DFT results

Calculations on Cu/Cu(111), single adatom at a B-type step with alternating Cu and In edge atoms with transition-state theory on RPBE with r2SCAN+rVV10's prefactor (remark: the same calculation in r2SCAN+rVV10 missed its lab check on barriers; the adatom is metastable, as it's lower once it enters or rearranges the surface; the added element's arrangement is assumed; only a scale, as the barrier is under 3 kT) yield a terrace hopping rate per path at 25 °C of 2.5e+11 s⁻¹, a terrace hopping rate per path at 100 °C of 3.7e+11 s⁻¹, a terrace hopping rate per path at 250 °C of 6.1e+11 s⁻¹ and a terrace hopping rate per path at 400 °C of 7.9e+11 s⁻¹.
Calculations on a single Ir adatom at an W-substituted A-type step of Ir(111), with every second edge atom replaced by W with transition-state theory on PBEsol with r2SCAN+rVV10's prefactor (remark: the same calculation in r2SCAN+rVV10 missed its lab check on barriers; the added element's arrangement is assumed) yield a terrace hopping rate per path at 25 °C of 320 s⁻¹, a terrace hopping rate per path at 100 °C of 31000 s⁻¹, a terrace hopping rate per path at 250 °C of 5.8e+06 s⁻¹ and a terrace hopping rate per path at 400 °C of 1e+08 s⁻¹.
With transition-state theory on PBEsol, we obtain for a single Rh adatom at a B step (with a triangular microfacet), with Sb in every second site of its edge, of Rh(111) (remark: the same calculation in r2SCAN+rVV10 missed its lab check on barriers; the adatom is metastable, as it's lower once it enters or rearranges the surface; the added element's arrangement is assumed) a terrace hopping rate per path at 25 °C of 5.3e+08 s⁻¹, a terrace hopping rate per path at 100 °C of 2.8e+09 s⁻¹, a terrace hopping rate per path at 250 °C of 1.9e+10 s⁻¹ and a terrace hopping rate per path at 400 °C of 5.3e+10 s⁻¹.
Calculations on a single Rh adatom at an A step (with a square microfacet) of Ru(0001) with transition-state theory on RPBE with PBEsol's prefactor (remark: the same calculation in r2SCAN+rVV10 missed its lab check on barriers) yield a terrace hopping rate per path at 25 °C of 45000 s⁻¹, a terrace hopping rate per path at 100 °C of 1.7e+06 s⁻¹, a terrace hopping rate per path at 250 °C of 1.1e+08 s⁻¹ and a terrace hopping rate per path at 400 °C of 1.1e+09 s⁻¹.
With transition-state theory on r2SCAN+rVV10 with RPBE's prefactor, we obtain for a single adatom of Ir at a step of type A (square microfacet) on Co(0001) (remark: this method missed its lab check on barriers; only a scale, as the barrier is under 3 kT) a terrace hopping rate per path at 25 °C of 4.7e+11 s⁻¹, a terrace hopping rate per path at 100 °C of 6.1e+11 s⁻¹, a terrace hopping rate per path at 250 °C of 8.3e+11 s⁻¹ and a terrace hopping rate per path at 400 °C of 9.9e+11 s⁻¹.
Calculations on a single Mo adatom at a close-packed step on Mo(110) with Ni in every other edge site with transition-state theory on RPBE with PBEsol's prefactor (remark: the same calculation in r2SCAN+rVV10 missed its lab check on barriers; the adatom is metastable, as it's lower once it enters or rearranges the surface; the added element's arrangement is assumed) yield a terrace hopping rate per path at 25 °C of 18 s⁻¹, a terrace hopping rate per path at 100 °C of 3000 s⁻¹, a terrace hopping rate per path at 250 °C of 1e+06 s⁻¹ and a terrace hopping rate per path at 400 °C of 2.7e+07 s⁻¹.
Calculations on a single Ru adatom at a B step (with a triangular microfacet) of Pt(111) with transition-state theory on r2SCAN+rVV10 with PBEsol's prefactor (remark: this method missed its lab check on barriers; the slab's magnetism may be an artefact) yield a terrace hopping rate per path at 25 °C of 6.3e+08 s⁻¹, a terrace hopping rate per path at 100 °C of 3.4e+09 s⁻¹, a terrace hopping rate per path at 250 °C of 2.4e+10 s⁻¹ and a terrace hopping rate per path at 400 °C of 6.9e+10 s⁻¹.
With transition-state theory on r2SCAN+rVV10, we obtain for a single Cu adatom at a triangular-microfacet step edge (B step) on the (111) face of Al (remark: this method missed its lab check on barriers; only a scale, as the barrier is under 3 kT) a terrace hopping rate per path at 25 °C of 5.6e+11 s⁻¹, a terrace hopping rate per path at 100 °C of 7.6e+11 s⁻¹, a terrace hopping rate per path at 250 °C of 1.1e+12 s⁻¹ and a terrace hopping rate per path at 400 °C of 1.3e+12 s⁻¹.